Simulation summary

Calculations on Rb2AgTaS4(010) surface in Fddd (film thickness 13.5 Å) with HSEsol yield a theoretical smallest direct gap of 2.964 eV. Calculations on PbAt2 in P6_3mc with r2SCAN+rVV10 yield an energy of formation of -0.83 eV per atom. With HISS, we obtain for the (010) surface of Al5NAs4 in Cm (3.8 Å film) a theoretical band gap of 3.05 eV. With SevenNet-l3i5 (machine-learned potential), we obtain for a Mg-on-Zn substitution (MgZn) in Hf4ZnN3 in P6_3/mmc (on 1 of 6 sublattice sites) a substitution energy of 0.52 eV. With r²SCAN, we obtain for the (110) surface of IrRh in Pmmn (6.6 Å film) a theoretical band gap of 0.00 eV. With mBEEF, we obtain for a neutral Ir vacancy in HfIr2Zn in Fm-3m (32-atom cell) a density of states within about 0.4 eV of the Fermi level of 0.254 states/eV per atom. With r²SCAN, we obtain for ScBi2AlO6 in P2_1/c a volume of 11.9 Å³ per atom. Calculations on a Br-on-Te substitution (BrTe) in Ga2S2Te in I4_1md (on 1 of 6 sublattice sites) with r2SCAN+D3(BJ) (remark: doubtful: it includes the strain energy of another functional's geometry) yield a substitution energy of 0.64 eV. With TM, we obtain for an ultrathin sheet of CdMn2Br6 in C2/m (layer count 1) (remark: doubtful: it includes the strain energy of another functional's geometry) an energy of formation of -1.01 eV per atom. With SevenNet-l3i5 (machine-learned potential), we obtain for V6Ga2C(101) surface in I4/mmm (film thickness 4.4 Å) a surface energy of 1.98 J/m². Calculations on Mn2CoS3O3 in Cm with rVV10 yield an energy of formation of -0.97 eV per atom. Calculations on CsLiSeO4 in F-43m with HSE06 (remark: doubtful) yield a hole mass (harmonic mean over directions) of 2.446 m_e. Calculations on Pd3Se4 in C2/m with rMS-RPBEl (remark: doubtful: it includes the strain energy of another functional's geometry) yield an energy of formation of -0.21 eV per atom. With TM, we obtain for the (110) surface of Ba3Ca in P4/mmm (6.8 Å film) a work function of 2.45 eV. With MS-B86bl, we obtain for a film with its surfaces parallel to the (111) planes of tantalum dihydride (approximately 10 Å thick, with O on the outermost H sites) a density of states within about 0.2 eV of the Fermi level of 0.423 states/eV per atom. Calculations on an I-on-Se substitution (I_Se) (next to 1 Hf and 2 Ti) in a sheet of HfTi2VSe8 (on 1 of 16 sublattice sites) with PBEsol (remark: doubtful) yield a work function of 5.27 eV.